Ta2Mo2Ge3Si5 in Amm2 / r²SCAN / mean density of states in a window of roughly ±0.4 eV centred on EF: 0.268 states/eV per atom